## In3Zn2 [P-3m1]
GGA-PBEsol results
bulk resistivity × MFP, c direction: 7.987 10⁻¹⁶ Ω m²

## Ba3SrAsBiO [Imm2]
GGA-PBEsol results
hole conductivity effective mass (directional harmonic mean): 0.188 m₀
shear modulus (VRH average): 20.95 GPa
E_VRH: 53.14 GPa
max. Γ phonon freq. (computed cell): 275.3 cm^-1
alloy formation enthalpy from the I4mm parent compounds Sr4AsBiO and Ba4AsBiO: -10.82 meV/atom
νH: 0.268

## V3Mo [C2/m]
GGA-PBEsol results
mean density of states in a window of roughly ±0.4 eV centred on EF: 1.227 states/eV per atom

## SnGeSeTe [R3m], at a pressure of 0.5 GPa
GGA-PBEsol results
atomic volume: 26.1 A^3/atom

## RbHgBiBr3Cl3 [P1]
GGA-PBEsol results
heat of formation: -1.09 eV per atom

## CaMg3O4 [Cmmm]
GGA-PBEsol results
remark: without LO-TO splitting
highest phonon wavenumber at q = 0 (without LO–TO splitting): 573 cm^-1

## Mg2BaSeS2 [Immm], +1.5% strain applied along the [001] axis
GGA-PBEsol results
atomic volume: 23.7 A^3/atom

## Zr2Pt2GeSn [R3m], in the Ti2Pt2GeSn lattice
r²SCAN results
wavenumber of the lowest-lying optical phonon at the Brillouin zone centre (negative if imaginary): 89.81 cm^-1
average ε∞: 14.85
mean long-wavelength refractive index: 3.853